With B2GP-PLYP-D3(BJ)//ωB97X-D3(BJ), we obtain for the gas-phase ion-pair formation e⁻ + ScH(NEtMe)2 → ScH(NEtMe)⁻ (rearranged) + NEtMe⁺ (rearranged) + e⁻ (remark: not checked against measurements) a thermochemical reaction threshold ΔE(0 K) of 8.49 eV.